DFT results

Ti(NH)I3(ad) → Ti(HI)NI2(ad) on TiN(100) (N/Ti-terminated)
functional: optB88-vdW//rev-vdW-DF2
remark: the same calculation in rev-vdW-DF2 missed its lab check
activation barrier relative to the adsorbed reactant: 2.52 eV

reaction Mo((CH3)3CN)2(N(CH3)2)(NH2)* → Mo((CH3)3CN)2(N(CH3)2)* + NH2* on Mo/N-terminated β-Mo2N(001)
functional: optB88-vdW//rev-vdW-DF2
remark: the same calculation in rev-vdW-DF2 missed its lab check; the program warned about an electronic state
activation barrier relative to the adsorbed reactant: 0.97 eV

the reaction CCHCHC(CH)CHC* → CCHCHCCHC* + CH* on Ru(0001)
functional: RPBE//rev-vdW-DF2
activation barrier relative to the adsorbed reactant: 0.42 eV

SiI2CH2CHCH2(a) → SiICH2CHCH2(a) + I(a) on the Si-terminated (111) face of NiSi2
functional: RPBE//rev-vdW-DF2
activation barrier relative to the adsorbed reactant: 0.60 eV

surface reaction Ni(CH3NC(CH3)NCH2)(ads) → Ni(ads) + CH3NC(CH3)NCH2(ads) on NiAl(110), Al/Ni-terminated
functional: r²SCAN+rVV10//rev-vdW-DF2
remark: the same calculation in rev-vdW-DF2 missed its lab check
activation barrier relative to the adsorbed reactant: 0.58 eV

surface reaction MoO(CH3)Cl2_ads → MoOCl2_ads + CH3_ads over Mo(110)
functional: rev-vdW-DF2
remark: this method missed its lab check; a bond is so stretched that an adsorbate may be little more than its pieces; the barrier may be far too high, as the path may not begin at the reactant's lowest pose; further bonds break past the saddle
activation barrier relative to the adsorbed reactant: 0.35 eV

CH3CHCH2(ads) → CH3CHCH(ads) + H(ads) on CoAl(110) with mixed Al/Co termination
functional: optB88-vdW//rev-vdW-DF2
remark: the same calculation in rev-vdW-DF2 missed its lab check
activation barrier relative to the adsorbed reactant: 0.31 eV
transition-state energy relative to the gas-phase reactant: -0.94 eV

the reaction Ni(iPr-dad)2* → Ni(CH3CH(CH2)NCHCHNCH(CH3)CH3)(iPr-dad)* + H* on Ni-terminated δ-Ni2Si(100) (axes b < a < c), iPr-dad: 1,4-diisopropyl-1,4-diazabutadiene
functional: r²SCAN+rVV10//rev-vdW-DF2
remark: the same calculation in rev-vdW-DF2 missed its lab check; may include the slab's own magnetism; the barrier may be too low, as DFT didn't follow the whole path
activation barrier relative to the adsorbed reactant: 1.05 eV

the reaction SiCl3* → SiCl2* + Cl* on Si-terminated tetragonal MoSi2(112)
functional: optB88-vdW//rev-vdW-DF2
remark: the same calculation in rev-vdW-DF2 missed its lab check
activation barrier relative to the adsorbed reactant: 0.34 eV

reaction Ti(N(CH3)2)* → Ti(CH3NCH2)* + H* on Si-terminated C49-TiSi2(021) (axes a < c < b)
functional: r²SCAN+rVV10//rev-vdW-DF2
remark: the same calculation in rev-vdW-DF2 missed its lab check; the barrier may be too low, as DFT didn't follow the whole path
activation barrier relative to the adsorbed reactant: 1.05 eV

reaction hfac* → CF2C(O)CHC(CF3)O* + F* on Al-terminated θ-CuAl2(001), hfac: hexafluoroacetylacetonate
functional: RPBE//rev-vdW-DF2
remark: the surface itself rearranges
activation barrier relative to the adsorbed reactant: 0.38 eV

SiHCl3_ad → SiCl3_ad + H_ad on IrSi (011) (Si-terminated, axes b < a < c)
functional: r²SCAN+rVV10//rev-vdW-DF2
remark: the same calculation in rev-vdW-DF2 missed its lab check
activation barrier relative to the adsorbed reactant: 0.02 eV
transition-state energy relative to the gas-phase reactant: -0.52 eV

SiI2OCH3(a) → SiIOCH3(a) + I(a) on the Si-terminated (10-12) face of TaSi2
functional: rev-vdW-DF2
remark: this method missed its lab check
activation barrier relative to the adsorbed reactant: 0.24 eV

CH3CO(ads) → CH3C(ads) + O(ads) on NiSi(111) with mixed Ni/Si termination
functional: optB88-vdW//rev-vdW-DF2
remark: the same calculation in rev-vdW-DF2 missed its lab check
activation barrier relative to the adsorbed reactant: 0.57 eV

C2H5(ads) → CH3CH(ads) + H(ads) on Ti5Si3(0001) with mixed Si/Ti termination
functional: RPBE//rev-vdW-DF2
remark: its magnetic state may differ from rev-vdW-DF2's; the program warned about an electronic state; the barrier may be too low, as DFT didn't follow the whole path
activation barrier relative to the adsorbed reactant: 1.10 eV

bond scission of adsorbed CHNH2 that gives CNH2* and H* on tungsten (110)
functional: RPBE//rev-vdW-DF2
activation barrier relative to the adsorbed reactant: 0.31 eV

Ta(CH3)2Cl* decomposition to Ta(CH3)Cl* and CH3* over the N-terminated (10-11) facet of epsilon-TaN
functional: RPBE//rev-vdW-DF2
activation barrier relative to the adsorbed reactant: 0.24 eV

the reaction CH* → C* + H* on Si-terminated TiSi(210) (axes b < c < a)
functional: RPBE//rev-vdW-DF2
activation barrier relative to the adsorbed reactant: 1.52 eV

Rh–CH2CHCHCH2 bond cleavage in adsorbed Rh(CH2CHCHCH2), giving Rh* + CH2CHCHCH2*, on Rh(211)
functional: rev-vdW-DF2
remark: this method missed its lab check; the saddle is mainly another motion than the bond's breaking
activation barrier relative to the adsorbed reactant: 0.33 eV

SiH3F(ads) → SiH3(ads) + F(ads) on CoSi(100) with mixed Co/Si termination
functional: RPBE//rev-vdW-DF2
remark: the saddle has no imaginary mode on a rigid slab; it probably has a faster way to split
activation barrier relative to the adsorbed reactant: 0.46 eV
transition-state energy relative to the gas-phase reactant: -0.16 eV

elementary step cyclo[CCCH2CH2CCH(O)CH2CH2]* → cyclo[CCCH2CH2CH(O)CCHCH2]* + H* on the Ir(211) surface
functional: optB88-vdW//rev-vdW-DF2
remark: the same calculation in rev-vdW-DF2 missed its lab check
activation barrier relative to the adsorbed reactant: 0.55 eV

reaction Al(CH3)2ClI* → Al(CH3)ClI* + CH3* on Al-terminated γ-TiAl(110)
functional: optB88-vdW//rev-vdW-DF2
remark: the same calculation in rev-vdW-DF2 missed its lab check
activation barrier relative to the adsorbed reactant: 1.16 eV

bond scission of adsorbed SiCl3 that gives SiCl2* and Cl* on nickel (111)
functional: r²SCAN+rVV10//rev-vdW-DF2
remark: the same calculation in rev-vdW-DF2 missed its lab check
activation barrier relative to the adsorbed reactant: 0.01 eV

the reaction SiClF* → SiF* + Cl* on Si-terminated Mo3Si(110)
functional: RPBE//rev-vdW-DF2
activation barrier relative to the adsorbed reactant: 0.32 eV

reaction AlH3(N(CH3)3)* → AlH2(N(CH3)3)* + H* on Al/Sc-terminated Al3Sc(111) precovered with 16.4 Al per nm², supercell area of 1.16 nm²
functional: optB88-vdW//rev-vdW-DF2
remark: the same calculation in rev-vdW-DF2 missed its lab check on clean surfaces' barriers; the surface itself rearranges; the barrier may be too high, as the path starts above the reactants' lowest state
activation barrier relative to the adsorbed reactant: 0.55 eV

Ta(CH3)3Cl2(a) → Ta(CH3)3Cl(a) + Cl(a) on the Al-terminated (110) face of Al3Ta
functional: optB88-vdW//rev-vdW-DF2
remark: the same calculation in rev-vdW-DF2 missed its lab check; an adsorbed state has a lower form, perhaps behind a barrier
activation barrier relative to the adsorbed reactant: 0.23 eV

AlHI2(a) → AlI2(a) + H(a) on the Al-terminated (110) face of Al3Ti
functional: optB88-vdW//rev-vdW-DF2
remark: the same calculation in rev-vdW-DF2 missed its lab check
activation barrier relative to the adsorbed reactant: 0.41 eV
transition-state energy relative to the gas-phase reactant: -1.86 eV

reaction Ir(cod)* → Ir(cyclo[CH2CH2CHCHCH2CHCHCH])* + H* on Al/Ir-terminated IrAl(110), cod: 1,5-cyclooctadiene
functional: r²SCAN+rVV10//rev-vdW-DF2
remark: the same calculation in rev-vdW-DF2 missed its lab check
activation barrier relative to the adsorbed reactant: 1.11 eV